Calculated properties

* Be$_2$Sn$_2$P$_3$As in C2, no. 5: r2SCAN meta-GGA bulk modulus 76 GPa
* IrCu$_4$ in Immm, no. 71: SevenNet-l3i5 (machine-learned potential) bulk modulus 197 GPa
* Pd$_2$BiTe in P$\bar{6}$m2, no. 187: DFT (PBEsol) bulk modulus 111 GPa
* MgRh$_4$Al$_3$ in I4$_1$/amd, no. 141: PET-MAD-S 1.6 (machine-learned potential) bulk modulus 167 GPa